Simulation summary

Within DFT-r2SCAN, a (11$\bar{2}$0) slab of GaInPSb (P3m1) (film thickness 6.3 Å) is found to have a CBM depth below vacuum of 4.6 eV. Within HSEsol, a (100) slab of Mg$_3$Se$_4$Sn (I$\bar{4}$2m) (film thickness 6.1 Å) is found to have a CBM depth below vacuum of 4.1 eV. Within HISS, a 2D form of O$_4$Sn$_3$Zn (Amm2) (thickness 1 layer) (remark: doubtful) is found to have a CBM depth below vacuum of 1.9 eV. A (001) slab of BaSe$_2$Te (C2/c) (film thickness 14.4 Å) was studied in DFT-PBEsol, where its CBM depth below vacuum equals 4.3 eV. The (11-20) surface of TiMo2SiC4 (P3m1) (5.0 Å film) was studied in DFT-r2SCAN, where its CBM depth below vacuum equals 4.0 eV. A (010) slab of O$_7$Sc$_2$Zr$_2$ (C2/m) (film thickness 4.4 Å) was studied in optB88-vdW, where its CBM depth below vacuum equals 2.7 eV. A (010) slab of Cs$_2$Pb$_2$STe$_2$ (C2/m) (film thickness 5.2 Å) was studied in DFT-PBEsol, where its CBM depth below vacuum equals 1.9 eV. Within DFT (LDA), the point defect Sn_Al in a sheet of aluminium trichloride (1/8 substitution) is found to have a CBM depth below vacuum of 5.9 eV. A (11$\bar{2}$0) slab of Br$_6$GeTlY (≈14-Å-thick layer, indices in the ordered crystal's lattice basis) was studied in DFT-PBEsol, where its CBM depth below vacuum equals 3.2 eV. The (100) surface of Cs2PbBr4 (C2/m) (18.7 Å film) was studied in DFT (LDA), where its CBM depth below vacuum equals 2.9 eV. Within DFT-HSE06, a (100) slab of BIn$_2$P$_3$ (I$\bar{4}$m2) (film thickness 3.7 Å) is found to have a CBM depth below vacuum of 3.7 eV. A (11$\bar{2}$0) slab of CaGeZn (P6$_3$/mmc) (film thickness 8.5 Å) was studied in DFT-HSE06, where its CBM depth below vacuum equals 3.2 eV. A (100) slab of O$_5$PbTi$_2$ (Pmmn) (film thickness 3.7 Å) was studied in HSE12s, where its CBM depth below vacuum equals 2.3 eV. A 2D form of S$_2$Sb$_2$Te (R$\bar{3}$m) (N = 2 layers) was studied in rev-vdW-DF2, where its CBM depth below vacuum equals 5.1 eV. Within r²SCAN+SOC, the (11-20) surface of HgInPSe (R3m) (10.5 Å film) is found to have a CBM depth below vacuum of 4.5 eV. A (010) film of Ca2PbSnO6 (about 12 Å thick (on the ordered crystal's own axes), with Se for the outermost O) was studied in DFT-HSE06, where its CBM depth below vacuum equals 5.3 eV. A 2D form of Hf$_3$S$_3$Se$_5$Ti was studied in TM, where its CBM depth below vacuum equals 5.3 eV. A 2D form of AsCuO$_2$ (P$\bar{1}$) (thickness 1 layer) was studied in r²SCAN+D3(BJ), where its CBM depth below vacuum equals 2.3 eV. Within r²SCAN+rVV10, a neutral H vacancy (site 4 of 4) in a sheet of CuC3NH4I (40-atom cell) is found to have a CBM depth below vacuum of 4.2 eV. Within rMS-RPBEl, the (100) surface of AlHfNbO6 (P42nm) (4.7 Å film) is found to have a CBM depth below vacuum of 3.8 eV. A (010) slab of K$_2$Li$_2$S$_4$Th (C2/m) (film thickness 4.1 Å) was studied in HISS, where its CBM depth below vacuum equals 1.7 eV. A 2D form of MnS$_4$Ti (P2/m) (thickness 1 layer) was studied in DFT-r2SCAN, where its CBM depth below vacuum equals 5.8 eV. A (001) slab of As$_2$Cd (P2$_1$/c) (film thickness 8.2 Å) was studied in DFT-r2SCAN, where its CBM depth below vacuum equals 4.0 eV. Within DFT-PBEsol, a (11$\bar{2}$0) slab of Br$_6$HgRbSc (P312) (film thickness 10.6 Å) is found to have a CBM depth below vacuum of 4.8 eV.